[GGA-PBEsol] rhombohedral ordered AlAs0.8Sb0.2 [R3m]: calculated band-gap energy = 0.5 eV
[GGA-PBEsol] SrPt2Al9 [P6/mmm]: mean atomic volume = 19 A^3/atom
[MACE-MPA-0 (machine-learned potential)] trigonal intermetallic BaSrCu2Ga2 [P-3m1] (remark: without LO-TO splitting): maximum zone-center phonon frequency (no LO-TO splitting) = 154 cm-1
[PBEsol+D3(BJ)] rhombohedral In2Al5As4P3 [R3m]: calculated direct band gap = 1.069 eV
[WC] tetragonal intermetallic TaCuGa2 [P4/mmm]: density of electronic states g(E) within roughly 0.2 eV on either side of the Fermi level = 0.222 states/eV per atom, average electron speed at the Fermi level = 7.513 10⁵ m/s
[r²SCAN] orthorhombic yttrium molybdenum nitride (YMoN3) [Ama2], biaxially strained by +0.75% in the (010) plane: E(ε) − E(0) = 1.280 meV per atom, half-trace of the in-plane stress tensor (compression negative) = 1.861 GPa
[GGA-PBEsol] ScZnPO [P4/nmm]: formation energy = -1.7 eV/atom
[GGA-PBEsol] chalcopyrite BeSiN2, biaxially strained by +1% in the (110) plane: min. optical phonon freq. at Γ (imag. as negative) = 430.6 cm-1, average κ_L at 300 K = 159.9 W/(m·K), in-plane (⊥ c) lattice thermal conductivity at 300 K = 149.8 W/(m·K), c-axis κ_lat at 300 K = 180.1 W/(m·K), mean κ_lat of the monoisotopic crystal at T = 300 K = 167.0 W/(m·K)
[r²SCAN] tetragonal SrAc2S2H4 [I4/mmm]: reciprocal of the direction-averaged inverse hole effective mass = 0.494 mₑ
[HSE06+D3(BJ)] monoclinic La3YTeSe3At4 [Cm]: reciprocal of the direction-averaged inverse hole effective mass = 0.476 mₑ, E_mix (ref. La4TeSe3At4 and Y4TeSe3At4, both Cm) = 12.02 meV per atom
[GGA-PBEsol] orthorhombic hafnium gallium silicide (HfGaSi) [Imma]: compression modulus = 126 GPa
[PBEsol+DMFT] cubic intermetallic ZrFe2Ga [Fm-3m]: calculated band-gap energy = 0.0 eV